Computed values

crystal	space group	case	method	remark	result
(111)-oriented Ni₂Si surface	Pnma	outer planes as cut: Si/Ni2/Si/Si at depths of 0.0/0.2/0.4/0.6 Å, axes: 5.0 × 3.7 × 7.0 Å	rev-vdW-DF2	not checked against measurements	surface energy (at mid-range chemical potentials) 2.3 J m-2; surface energy (Si-poor limit) 2.4 J m-2; surface energy (Si-rich limit) 2.2 J m-2
isolated slab with 8 metal-atom layers built from bulk antipolar Pbca HfO₂ in the (210) orientation	-	10.0 x 5.2 x 5.0 Å reference cell for hkl, uncovered surfaces	LDA on r²SCAN+rVV10 geometries	not checked against measurements	surface energy (mean of both faces) 1.9 J m-2; ΔE vs. bulk monoclinic (P21/c) 556.6 meV per cation; energy of the uncleaved crystal above the bulk monoclinic phase (space group P21/c) 28.9 meV per cation; unsigned vacuum potential jump ΔV_vac between opposite faces 0.00 eV
free-standing rutile (P42/mnm) TiO₂(100) slab with 6 cation layers	-	double-sided adsorption, 1 NH₃ per side per (2×2) cell of 54 Å²	PBEsol on r²SCAN+rVV10 geometries	not checked against measurements	surface energy (mean of both faces, relative to the crystal and free NH3 at 0 K) 0.4 J m-2; adsorption energy per NH₃ relative to the bare film (negative if favorable) -1.264 eV
a free-standing (100) film of 4 cation layers cut from rock salt (Fm-3m) AlN	-	bare	HSE06 on r²SCAN+rVV10 geometries	not checked against measurements	surface energy (mean of both faces) 1.5 J m-2; energy relative to bulk wurtzite (P63mc) 690.6 meV per cation; energy of the crystal that it was cut from relative to the bulk wurtzite (P63mc) phase 313.3 meV per cation; unsigned vacuum potential jump ΔV_vac between opposite faces 0.00 eV
free-standing ZrO₂ slab (parent phase: monoclinic P21/c, orientation: (100), cation layers: 6)	-	2×1 surface cell, no adsorbates	LDA on r²SCAN+rVV10 geometries	not checked against measurements	surface energy (mean of both faces) 1.8 J m-2; ΔE vs. bulk monoclinic (P21/c) 523.7 meV per cation; unsigned vacuum potential jump ΔV_vac between opposite faces 0.00 eV
a free-standing (110) film of 8 cation layers cut from tetragonal (P42/nmc) Hf0.5Zr0.5O2	-	indexed on a 3.6 × 3.6 × 5.2 Å cell, Hf and Zr in alternate planes, in-plane lattice relaxed, with areas as cut, bare	PBEsol on r²SCAN+rVV10 geometries	not checked against measurements	surface energy (mean of both faces) 1.7 J m-2; ΔE vs. bulk monoclinic (P21/c) 445.6 meV per cation; energy of the uncleaved crystal above the bulk monoclinic phase (space group P21/c) 106.6 meV per cation; unsigned vacuum potential jump ΔV_vac between opposite faces 0.01 eV
(010)-oriented freestanding β-Ga₂O₃ (C2/m) film 10 cation layers thick	-	+2% biaxially strained bare slab, indexed to a 12.2 × 3.0 × 5.8 Å cell	PBEsol on r²SCAN+rVV10 geometries	not checked against measurements	surface energy (mean of both faces, relative to the equally strained crystal) 1.3 J m-2; energy relative to the bulk β (C2/m) phase without strain 319.4 meV per cation; energy of the equally strained crystal that it was cut from relative to the bulk β (C2/m) phase without strain 19.9 meV per cation; unsigned vacuum potential jump ΔV_vac between opposite faces 0.00 eV
unsupported 8-cation-layer slab model of the (0001) surface of α-Al₂O₃ (corundum, R-3c)	-	Miller indices referred to a 4.8 × 4.8 × 13.0 Å cell, 2 HF adsorbed per 20 Å² surface cell on each side	r²SCAN on r²SCAN+rVV10 geometries	not checked against measurements	surface energy (mean of both faces, relative to the crystal and free HF at 0 K) -0.9 J m-2; excess energy over the bulk corundum-type α phase (space group R-3c) and isolated HF at 0 K -134.7 meV per cation; adsorption energy per HF relative to the bare film (negative if favorable) -1.708 eV
free-standing rutile (P42/mnm) SnO₂(110) slab with 4 cation layers	-	double-sided adsorption, 1 NH₃ per side per (2×1) cell of 43 Å²	r²SCAN+rVV10	not checked against measurements	surface energy (mean of both faces, relative to the crystal and free NH3 at 0 K) 0.8 J m-2; total energy referenced to the bulk P42/mnm rutile phase and isolated NH₃ molecules (T = 0 K) 277.0 meV per cation; adsorption energy per NH₃ relative to the bare film (negative if favorable) -1.850 eV
(221)-oriented Al₂Pt surface	Fm-3m	outer planes as cut: Pt/Al2/Pt/Al2 at depths of 0.0/0.5/1.0/1.5 Å	RPBE//rev-vdW-DF2	not checked against measurements	surface energy (at mid-range chemical potentials) 1.4 J m-2
(201)-oriented HfSi surface	Pnma	outer planes as cut: HfSi/Hf/Hf/HfSi at depths of 0.0/0.6/0.7/1.3 Å, axes: 6.9 × 3.8 × 5.2 Å	RPBE//rev-vdW-DF2	not checked against measurements	surface energy (at mid-range chemical potentials) 2.4 J m-2